At the GFN1-xTB (tight binding) level, Ge6SiC5 in Cm (at 12 GPa) shows a mean density of states in a window of roughly ±0.4 eV centred on E<sub>F</sub> of 0.139 states/eV per atom.

At the LDA level, gallium antimonide in Pmmn, no. 59 (on the lattice of AlSb) shows a mean density of states in a window of roughly ±0.4 eV centred on E<sub>F</sub> of 0.480 states/eV per atom.

At the rev-vdW-DF2 level, ZnCdPbO3 in P4mm (at 1.5 GPa) shows a mean density of states in a window of roughly ±0.4 eV centred on E<sub>F</sub> of 0.074 states/eV per atom.

According to PBEsol, InBiGaAlSb<sub>4</sub> in Aem2, no. 39 (-3% biaxial strain in the (100) plane, other dimensions held) has a mean density of states in a window of roughly ±0.4 eV centred on E<sub>F</sub> of 0.273 states/eV per atom, a strain energy per atom of 19.76 meV/atom and an average in-plane normal stress (+ tensile, − compressive) of -3.247 GPa.

According to PBE, Ta<sub>3</sub>MnS<sub>6</sub> in P6<sub>3</sub>/mcm, no. 193 has a mean density of states in a window of roughly ±0.4 eV centred on E<sub>F</sub> of 0.460 states/eV per atom.

At the PBE level, Hf<sub>4</sub>Ti<sub>3</sub>C<sub>3</sub>N<sub>4</sub> in I4mm, no. 107 shows a mean density of states in a window of roughly ±0.4 eV centred on E<sub>F</sub> of 0.320 states/eV per atom.

According to LDA, Zr<sub>4</sub>Co<sub>7</sub>Ge<sub>6</sub> in Im-3m, no. 229 has a mean density of states in a window of roughly ±0.4 eV centred on E<sub>F</sub> of 0.521 states/eV per atom.

According to PBEsol, Ti<sub>3</sub>TaCo<sub>8</sub> in R3m, no. 160 has a mean density of states in a window of roughly ±0.4 eV centred on E<sub>F</sub> of 1.397 states/eV per atom and a near-E<sub>F</sub> spin polarization of -3.83 %.

According to PBEsol, iron in I4/mmm, no. 139 (+1.6% uniaxial strain along [100]) has a mean density of states in a window of roughly ±0.4 eV centred on E<sub>F</sub> of 1.376 states/eV per atom and a largest local spin magnetic moment μ<sub>spin</sub> of 1.571 Bohr magnetons. Experiment gives unstrained Fe (γ (fcc), Fm-3m) an ordered moment of 0.7 μB (for Fe, approximate, metastable γ-Fe at low temperature).

According to PBEsol, Nb<sub>3</sub>VO<sub>8</sub> in Cmmm, no. 65 (remark: not the ground state) has a mean density of states in a window of roughly ±0.4 eV centred on E<sub>F</sub> of 0.474 states/eV per atom and a near-E<sub>F</sub> spin polarization of 27.79 %.

According to TPSS, PbSi<sub>2</sub>CGe<sub>2</sub> in P3m1, no. 156 has a mean density of states in a window of roughly ±0.4 eV centred on E<sub>F</sub> of 0.216 states/eV per atom.

At the PBE level, MnZn<sub>3</sub> in P4/mmm, no. 123 shows a mean density of states in a window of roughly ±0.4 eV centred on E<sub>F</sub> of 0.429 states/eV per atom and a largest local spin magnetic moment μ<sub>spin</sub> of 2.792 Bohr magnetons. Experimentally, MnZn3 (α) has an ordered moment of 2.5 μB (for Mn, neutron diffraction).

According to LDA, BiTaC2 in P3m1 (on the lattice of BiVC2) has a mean density of states in a window of roughly ±0.4 eV centred on E<sub>F</sub> of 0.350 states/eV per atom.

According to LDA+SOC, ordered W<sub>0.75</sub>Mo<sub>0.25</sub>Te<sub>2</sub> in Pm, no. 6 (+2.25% uniaxial strain along [001]) has a mean density of states in a window of roughly ±0.4 eV centred on E<sub>F</sub> of 0.321 states/eV per atom.

According to PBEsol, TaFe in Cmmm has a mean density of states in a window of roughly ±0.4 eV centred on E<sub>F</sub> of 0.889 states/eV per atom and a largest local spin magnetic moment μ<sub>spin</sub> of 1.617 Bohr magnetons.

At the PBE level, Cu<sub>3</sub>ZnF<sub>8</sub> in Cmmm, no. 65 shows a mean density of states in a window of roughly ±0.4 eV centred on E<sub>F</sub> of 0.426 states/eV per atom, a near-E<sub>F</sub> spin polarization of -86.56 % and a largest local spin magnetic moment μ<sub>spin</sub> of 0.719 Bohr magnetons.